Calculated properties

| Crystal | Space group | Theory | Remark | Formation energy referenced to the Cmc21 phases of Ga$_2$AlP$_3$ and Ga$_2$AlAs$_3$ [meV per atom] |
|---|---|---|---|---|
| monoclinic Ga$_2$AlAs$_2$P | Cm | r2SCAN+D3(BJ) | doubtful: it includes the strain energy of another functional's geometry | 5.944 |
| Ga4Al2As5P | Cm | GFN1-xTB (tight binding) | - | -11.12 |